Computed values

When gaseous ZnMe2(NCMe) (name: (acetonitrile)dimethylzinc) is calculated with ωB97M-V//ωB97X-D3(BJ) (remark: not checked against measurements; the ion is at best metastable), the anion VDE is 1.37 eV.